Calculated properties

P_Si at the graded SiO₂/Si(111) interface, 1.95×10¹⁴ atoms/cm² by r²SCAN (remark: a nearly equal site gives another shift; includes band bending; an idealized interface; this method failed its lab check) → potential step from the dopant (rise of SiO2's bands against Si's) -0.71 eV
InGaAs₂(001) contacted by YSi by r2SCAN with HSE06 band edges (remark: this method failed a lab check: a barrier's change between two contacts on one III–V crystal; this method failed a lab check: a barrier's change between two nitrides or other such compounds on Si or Ge) → electron barrier -0.32 eV, hole barrier 0.84 eV
ZrO₂/crystalline VAlN₂ interface, with 7 O/nm² at the interface by r²SCAN (remark: a learned potential made the glass) → work function of the parted electrode 6.432 eV
InAlP₂(001) contacted by La₃Sn₇ by r2SCAN with HSE06 band edges (remark: this method failed its lab check) → electron barrier 0.44 eV, hole barrier 1.79 eV
interface of SrGeO₃ with NaTaO₃ (substrate: SrTiO₃(001)) by a dielectric-dependent hybrid+SOC (remark: this method failed a lab check: barrier for electrons) → electron barrier from the first layer into the second 1.732 eV
Si(100) contacted by Gd₃Si₅, with interfacial Ga by r2SCAN with HSE06 band edges (remark: this method failed its lab check; 4f levels left out) → electron barrier 0.31 eV, hole barrier 0.81 eV
Mg impurity in W at T = 900 K by r²SCAN → free energy of segregation to grain boundaries -0.726 eV, segregation energy at the deepest site -0.927 eV, volume added per dissolved atom 0.286 Å³
Zr-terminated orthorhombic perovskite-type CaZrO₃(010)–Cu₃Au(111) interface by r2SCAN+rVV10 with HSE06 band edges → electron barrier 2.48 eV
InNbO₄(110) grown on Lu₂Sn₂O₇(110) by r2SCAN+rVV10 → work of separation 1.38 J/m², shortest distance across 2.03 Å, interface dipole 0.93 eV
TiB(210) contact to hexagonal CdSe(101̄0) by r2SCAN+rVV10 with HSE06 band edges (remark: this method failed a lab check: a barrier's change between two metals on one substrate) → electron barrier -0.38 eV, hole barrier 1.84 eV
AlInP₂(100) [zincblende (110)] grown on GdInO₃(112̄0) by r2SCAN+rVV10 → work of separation 1.50 J/m², shortest distance across 1.78 Å, interface dipole 1.59 eV
Ga in place of Si at the interface of SiO2 on Si(111), abrupt model, 1.95×10¹⁴ per cm² by r²SCAN (remark: a nearly equal site gives another shift; energies inside the insulator are largely the cost of charging the slab; an idealized interface; this method failed its lab check) → energy relative to the main interface site (in place of Si, in the interior of Si) 0.22 eV, energy relative to the main interface site (in place of Si, in the sixth atomic layer of Si) 0.17 eV, energy relative to the main interface site (in place of Si, in the third atomic layer of Si) 0.00 eV, energy relative to the main interface site (in place of Si, in the second atomic layer of Si) 0.07 eV, energy relative to the main interface site (in place of Si, in the first atomic layer of Si) 0.49 eV, energy relative to the main interface site (in place of Si, in the interior of SiO2) 5.01 eV
Si₃Ge(112) [diamond structure (110)] grown on CdTe(110) by r2SCAN+rVV10 → work of separation 1.04 J/m², shortest distance across 2.52 Å, interface dipole 0.57 eV
NiSi on CdZnTe2(001) by r2SCAN with HSE06 band edges (remark: this method failed a lab check: a barrier's change between two contacts on one III–V crystal; this method failed a lab check: a barrier's change between two nitrides or other such compounds on Si or Ge) → electron barrier 0.89 eV, hole barrier 0.59 eV
ZrB12 on 6H-SiC(000-1) by r2SCAN with HSE06 band edges (remark: this method failed its lab check) → electron barrier 1.48 eV, hole barrier 1.43 eV
crystalline ReTa on amorphous HfO2 by r²SCAN (remark: a learned potential made the glass) → work function of the parted electrode 4.610 eV, unrelaxed work of separation 3.493 J/m²